Computed values

* monoclinic ordered Ga₀.₅Al₀.₅P [C2], substitutional Mg on the Al site (MgAl) (site 2 of 4), on 1 of 8 sublattice sites: DFT (r2SCAN) (remark: doubtful) total magnetic moment per cell 0.175 Bohr magnetons, highest spin magnetic moment among all atomic sites 0.037 Bohr magnetons
* trigonal CaRu₂O₆ [P-31m], neutral O vacancy (VO), calculated in a cell of 27 atoms: PBEsol+SOC total magnetic moment per cell 0.073 Bohr magnetons, highest spin magnetic moment among all atomic sites 0.533 Bohr magnetons, magnitude of the largest atomic orbital magnetic moment 0.013 Bohr magnetons
* LaAsS [Pnma], neutral As-on-S antisite, 48-atom cell: MS1 total magnetic moment per cell 0.997 Bohr magnetons, highest spin magnetic moment among all atomic sites 0.256 Bohr magnetons
* Rb2ZrF6 [P-3m1], O substituting for F, 1 in 18: DFT-PBEsol total magnetic moment per cell 1 Bohr magnetons, highest spin magnetic moment among all atomic sites 0.827 Bohr magnetons
* CaSeO4 [I41/a], neutral Se vacancy, 24-atom cell: DFT-PBEsol total magnetic moment per cell 2 Bohr magnetons, highest spin magnetic moment among all atomic sites 0.343 Bohr magnetons
* monoclinic Ca₂MnSbO₆ [C2/m], neutral Mn on the Ca site (MnCa), calculated in a cell of 40 atoms: DFT-PBEsol (remark: not the ground state) total magnetic moment per cell 21 Bohr magnetons, highest spin magnetic moment among all atomic sites 4.221 Bohr magnetons
* In3Ga4P4As3 [R3m], neutral Ga vacancy (next to 1 As and 3 P), 42-atom cell: DFT (r2SCAN) (remark: doubtful: the moment doesn't fit the electron count, so bands are partly filled on this k-mesh) total magnetic moment per cell 2.111 Bohr magnetons, highest spin magnetic moment among all atomic sites 0.310 Bohr magnetons
* Ba3Hf2ZrO9 [P-3m1], neutral Ba vacancy (site 2 of 2), 45-atom cell: DFT (LDA) (remark: doubtful: the moment doesn't fit the electron count, so bands are partly filled on this k-mesh) total magnetic moment per cell 1.847 Bohr magnetons, highest spin magnetic moment among all atomic sites 0.080 Bohr magnetons
* orthorhombic LaCrS₃ [Pnma], substitutional P on the S site (PS) (next to 2 Cr), on 1 of 24 sublattice sites: DFT (r2SCAN) total magnetic moment per cell 23 Bohr magnetons, highest spin magnetic moment among all atomic sites 2.893 Bohr magnetons
* trigonal HgZn₂Se₃ [P3m1], substitutional Fe on the Zn site (FeZn) (site 4 of 4), on 1 of 12 sublattice sites: DFT (LDA) (remark: doubtful: the moment doesn't fit the electron count, so bands are partly filled on this k-mesh) total magnetic moment per cell 4.222 Bohr magnetons, highest spin magnetic moment among all atomic sites 3.413 Bohr magnetons
* rhombohedral ordered Sn₀.₅Ge₁.₅SiN₄ [R-3m], neutral Sn vacancy (VSn), calculated in a cell of 56 atoms: vdW-DF-cx (remark: doubtful: the moment doesn't fit the electron count, so bands are partly filled on this k-mesh) total magnetic moment per cell 3.828 Bohr magnetons, highest spin magnetic moment among all atomic sites 0.331 Bohr magnetons
* hexagonal Co₄Ni₃ [P6₃/m], neutral Ni vacancy (VNi), calculated in a cell of 28 atoms: DFT (r2SCAN) (remark: doubtful) total magnetic moment per cell 37.32 Bohr magnetons
* α-Y₂NCl₃, substitutional S on the Cl site (SCl) (3-fold site), on 1 of 12 sublattice sites: DFT-PBEsol total magnetic moment per cell 1 Bohr magnetons, highest spin magnetic moment among all atomic sites 0.593 Bohr magnetons
* NiAl₂O₄ spinel, substitutional Sn on the Al site (SnAl), on 1 of 16 sublattice sites: HISS total magnetic moment per cell 15 Bohr magnetons, highest spin magnetic moment among all atomic sites 1.713 Bohr magnetons
* γ-Y₂Si₂O₇ [P2₁/c], substitutional In on the Si site (InSi), on 1 of 8 sublattice sites: DFT-PBEsol total magnetic moment per cell 1 Bohr magnetons, highest spin magnetic moment among all atomic sites 0.153 Bohr magnetons
* rhombohedral Li₈PtO₆ [R-3], substitutional N on the O site (NO), 4.17% N-doped: WC total magnetic moment per cell 1 Bohr magnetons, highest spin magnetic moment among all atomic sites 0.607 Bohr magnetons
* tialite (Al₂TiO₅), substitutional Pd on the Al site (PdAl), 25% Pd-doped: DFT-PBEsol total magnetic moment per cell 1 Bohr magnetons, highest spin magnetic moment among all atomic sites 0.513 Bohr magnetons
* orthorhombic SrAl₂Te₄ [Cccm], neutral Al vacancy (VAl), calculated in a cell of 28 atoms: optB88-vdW (remark: doubtful) total magnetic moment per cell 0.107 Bohr magnetons, highest spin magnetic moment among all atomic sites 0.030 Bohr magnetons
* akimotoite (MgSiO₃) [R-3], substitutional Pt on the Mg site (PtMg), on 1 of 8 sublattice sites: r2SCAN+rVV10 total magnetic moment per cell 2 Bohr magnetons, highest spin magnetic moment among all atomic sites 1.271 Bohr magnetons
* triclinic Y₄Zr₃O₁₂ [P-1], substitutional P on the O site (PO) (site 1 of 6), on 1 of 24 sublattice sites: DFT-PBEsol total magnetic moment per cell 1 Bohr magnetons, highest spin magnetic moment among all atomic sites 0.365 Bohr magnetons
* monoclinic ordered Cs₀.₅K₀.₅NaTe [C2/m], substitutional Pb on the Na site (PbNa), on 1 of 8 sublattice sites: vdW-DF2 total magnetic moment per cell 1 Bohr magnetons, highest spin magnetic moment among all atomic sites 0.628 Bohr magnetons
* cubic perovskite KTaO₃, substitutional Pt on the Ta site (PtTa), on 1 of 7 sublattice sites: MVS total magnetic moment per cell 0.997 Bohr magnetons, highest spin magnetic moment among all atomic sites 0.290 Bohr magnetons
* Fe3Al2Si3 [P-1], Mn substituting for Al (13-fold site), 1 in 8: DFT (LDA) total magnetic moment per cell 4.008 Bohr magnetons, highest spin magnetic moment among all atomic sites 3.260 Bohr magnetons
* monoclinic Fr₂Ag₂HfSe₄ [C2], substitutional Hg on the Ag site (HgAg) (site 1 of 2), on 1 of 8 sublattice sites: DFT (r2SCAN) total magnetic moment per cell 1 Bohr magnetons, highest spin magnetic moment among all atomic sites 0.241 Bohr magnetons